Computed values

V2N in P-31m, interstitial B, most stable site, B next to 6 V and 1 N, host N displaced off the lattice sites; r2SCAN meta-GGA; lowest of the three local vibrational mode energies of B (host atoms fixed): 88 meV; B LVM energy (middle of 3 modes, fixed host): 88 meV; highest vibrational mode energy ħω of B (host atoms fixed): 88 meV
Mo3Si in Pm-3n, B bound to the Mo vacancy, B coordination: 2 Si + 6 Mo; r2SCAN meta-GGA; lowest of the three local vibrational mode energies of B (host atoms fixed): 21 meV; B LVM energy (middle of 3 modes, fixed host): 54 meV; highest vibrational mode energy ħω of B (host atoms fixed): 57 meV
CoSi in P213, B bound to the Si vacancy, B coordination: 7 Co + 6 Si; r2SCAN meta-GGA; lowest of the three local vibrational mode energies of B (host atoms fixed): 31 meV; B LVM energy (middle of 3 modes, fixed host): 31 meV; highest vibrational mode energy ħω of B (host atoms fixed): 47 meV